Within HSE06, interstitial C in amorphous HfSiO4 (remark: this method missed its lab check; a learned potential made the glass; only 3 of 6 sites gave a value) is found to have a spread (1σ) across sites of the vertical defect level above E_v for charge +2 to +1 of 0.40 eV.